{"compound": "CoPtPdSi₃", "space_group": "P4mm", "method": "DFT (PBEsol)", "density of states within about 0.2 eV of the Fermi level [states/eV per atom]": 0.522}
{"compound": "Nb₂Co₃Al", "space_group": "P4/mmm", "system": "+1.5% biaxial strain in the (110) plane", "method": "DFT (PBEsol)", "density of states within about 0.2 eV of the Fermi level [states/eV per atom]": 0.889, "energy relative to the unstrained cell [meV/atom]": 4.519, "mean in-plane stress, positive in tension [GPa]": 3.731}
{"compound": "Au₂Pb", "space_group": "Fm3̄m", "method": "DFT (PBEsol)", "density of states within about 0.2 eV of the Fermi level [states/eV per atom]": 0.407, "mean Fermi velocity [10⁵ m/s]": 9.911}
{"compound": "ordered Ge₀.₅Sn₀.₅OCl", "space_group": "P4mm", "method": "DFT (r2SCAN)", "density of states within about 0.2 eV of the Fermi level [states/eV per atom]": 0.410}
{"compound": "Zr₂Ta₃Cr", "space_group": "R3̄m", "system": "+2.4% uniaxial strain along [1-100]", "method": "hybrid DFT (HSE06)", "density of states within about 0.2 eV of the Fermi level [states/eV per atom]": 0.724}
{"compound": "Nb₂CrB₆", "space_group": "P6/mmm", "system": "on the lattice of V2CrB6", "method": "rSCAN", "density of states within about 0.2 eV of the Fermi level [states/eV per atom]": 0.259, "spin polarisation near the Fermi level [%]": 21.41, "largest spin moment on one atom [μB]": 1.982}
{"compound": "TaCo₂Ga", "space_group": "P4/mmm", "method": "v2-sregTM", "density of states within about 0.2 eV of the Fermi level [states/eV per atom]": 0.428, "mean Fermi velocity [10⁵ m/s]": 3.190, "spin polarisation near the Fermi level [%]": 93.03, "largest spin moment on one atom [μB]": 1.052}
{"compound": "Nb2TaC2", "space_group": "C2/c", "method": "BEEF-vdW", "density of states within about 0.2 eV of the Fermi level [states/eV per atom]": 0.397}